Computed values

- RaMnS3 (space group P63/mmc): r2SCAN meta-GGA main component Vzz of the EFG tensor at S -9.66 ×10²¹ V/m², S quadrupolar asymmetry parameter ηQ 0.17, modulus of the sulfur nuclear quadrupole coupling e²Qq/h 16.2 MHz, maximum sulfur nuclear quadrupole resonance (NQR) frequency 8.15 MHz